First-principles data

formula & symmetry & system & method & remark & substitutional energy [eV] \\
\hline
Ni₄AlGe & Pmc2₁, #26 & indium replacing aluminum, 1 in every 4 substituted & WC & doubtful: it includes the strain energy of another functional's geometry & 1.75 \\
YPd₅Al & P4/mmm, #123 & nickel replacing palladium (12-fold site), 1 in every 20 substituted & DFT-r2SCAN & - & 1.24 \\
GaS & R-3m & Ru substituting for Ga, 1 in 14 & r2SCAN+D3(BJ)-ATM & - & 2.84 \\
Ga₂Al₆N₇P & P3m1, #156 & lead replacing aluminum (site 6 of 6), 1 in every 18 substituted & DFT-PBEsol & - & 4.86 \\
zero-dimensional perovskite Cs₄PbBr₆ & R3̄c, #167 & gallium replacing lead, 1 in every 4 substituted & DFT-PBEsol & - & 1.28 \\
Zr5Ge3O & P-31m & Hf substituting for Zr (8-fold site), 1 in 30 & DFT-HSE06 & - & 0.23 \\
TiSi₂ & P3₂12, #153 & nickel replacing silicon, 1 in every 18 substituted & DFT-HSE06 & - & 1.71 \\
MgCdHg3Te5 & Cm & As substituting for Te (next to 3 Cd and 1 Hg), 1 in 15 & PET-OMat-S (machine-learned potential) & - & 1.13 \\
SrGaAlS4 & P4/nbm & Sn substituting for Al, 1 in 4 & DFT (LDA) & doubtful: it includes the strain energy of another functional's geometry & 3.46 \\
TiMo₂ & Fd3̄m, #227 & manganese replacing molybdenum, 1 in every 16 substituted & MACE-MPA-0 (machine-learned potential) & - & -0.38 \\
Ta₃MoS₆Se₂ & Imm2, #44 & antimony replacing sulfur (site 2 of 3), 1 in every 12 substituted & r2SCAN+D3(BJ) & - & 2.82 \\
MoCu₅ & P4/mmm, #123 & palladium replacing copper (site 2 of 3), 1 in every 45 substituted & PET-MAD-S 1.6 (machine-learned potential) & - & -0.41 \\
Zr₅NbC₅ & C2/m, #12 & molybdenum replacing zirconium (site 1 of 3), 1 in every 15 substituted & PET-OMAD-S (machine-learned potential) & - & 1.08 \\
NiGa₂O₄ & Imma, #74 & fluorine replacing oxygen (next to 3 Ga and 1 Ni), 1 in every 16 substituted & N12 & not the ground state; doubtful: it includes the strain energy of another functional's geometry & 0.52 \\
ilmenite LiNbO₃ & - & sulfur replacing oxygen, 1 in every 24 substituted & DFT-r2SCAN & - & 3.57 \\
ZrNb₂N₃ & P6̄m2, #187 & carbon replacing nitrogen (site 1 of 3), 1 in every 24 substituted & SevenNet-l3i5 (machine-learned potential) & - & 1.42 \\